Calculated properties

We ran r2SCAN-L on CsLiTeBr6 [P312] and found that its mean electron effective mass is 2.09 electron masses.